DFT results

CuBiF4 [R-3m], at 5 GPa by HSE03 -> theoretical band gap 2.25 eV
AlB$_2$N$_3$ [P6$_3$mc], under biaxial strain of +1% in the (0001) plane, other dimensions fixed by DFT (LDA) -> lowest optical phonon at the zone centre (negative if imaginary) 124.7 cm⁻¹, mean electronic relative permittivity 4.840